Hf12PN15 (R3) by r²SCANh -> cell volume per atom 11.3 A^3/atom
CsAgHg2Si2Te6 (P2/c) by r²SCAN+rVV10 -> formation energy per atom -0.30 eV atom⁻¹